With BLYP, we obtain for O₅TaV (#6) (at the lattice parameters of TaNbO₅) an electron effective mass of 0.77 electron masses.

With PBEsol, we obtain for Al₃B₂GaN₆ (#1) an electron effective mass of 0.42 electron masses.

Calculations on GeHfO₄ (#4) with r²SCAN yield an electron effective mass of 0.68 electron masses.

With GLLB-SC, we obtain for MoS₈W₃ (#25) (remark: doubtful) an electron effective mass of 0.65 electron masses.

With PW91, we obtain for As₃B₂Ga (#44) (remark: doubtful) an electron effective mass of 0.28 electron masses.

Calculations on GeN₈Si₅ (#82) (-1% equibiaxial strain in (110)) with r²SCAN yield an electron effective mass of 0.65 electron masses.

With rev-vdW-DF2, we obtain for Ga₂SSe (#187) ((0001) plane strained biaxially by -3.6%, remaining dimensions unchanged) (remark: doubtful) an electron effective mass of 0.39 electron masses.

Calculations on tetragonal BaTiO3 (P4mm) (+1% uniaxial strain along [100]) with r²SCAN yield an electron effective mass of 0.67 electron masses. In experiments on unstrained BaTiO3 (P4mm), the electron mass is 6.5 m_e.

Calculations on GaIn₅P₆ (#8) with PBE yield an electron effective mass of 0.05 electron masses.

With r²SCAN, we obtain for MoS₂Se₂W (#187) an electron effective mass of 0.50 electron masses.

Calculations on CdMg₂O₈Sn₅ (#6) with r²SCAN yield an electron effective mass of 0.52 electron masses.

With PBE, we obtain for Al₄GaP₅ (#82) (remark: doubtful) an electron effective mass of 0.34 electron masses.

Calculations on a 2D sheet of tin(II) selenide (isotropic in-plane strain of +1%) with GLLB-SC (remark: doubtful) yield an electron effective mass of 0.14 electron masses.

With LDA, we obtain for Pb₈S₃Se₃Te₂ (#6) an electron effective mass of 0.37 electron masses.

Calculations on BGa₇N₈ (#6) with PBEsol yield an electron effective mass of 0.21 electron masses.

Calculations on MoSe₈W₃ (#187) (+1% equibiaxial strain in (0001)) with PBEsol yield an electron effective mass of 0.51 electron masses.

Calculations on Ba₂O₆SnZr (#225) ([001], [110] shear strain component = +1.2%) with r²SCAN (remark: doubtful) yield an electron effective mass of 0.46 electron masses.

With r2SCAN+D3(BJ), we obtain for Cl₂NbS₂ (#12) (-2.4% [100] uniaxial strain) an electron effective mass of 2.34 electron masses.

Calculations on potassium metasilicate (#15) with mBJ yield an electron effective mass of 0.72 electron masses.

With PBE+D3, we obtain for zinc silicon nitride (#160) an electron effective mass of 0.22 electron masses.

Calculations on CdPbSe₂ (#166) (+3% equibiaxial strain in (0001)) with PBEsol (remark: doubtful: the gap is so narrow that the bands may be inverted) yield an electron effective mass of 0.18 electron masses.

Calculations on Cd₅Te₈Zn₃ (#8) with PBE yield an electron effective mass of 0.06 electron masses.

With LDA, we obtain for olivine-type Mg₂S₄Sn (+2.4% [010] uniaxial strain) an electron effective mass of 0.23 electron masses.

With PBE, we obtain for HfN₈Si₅ (#166) an electron effective mass of 0.45 electron masses.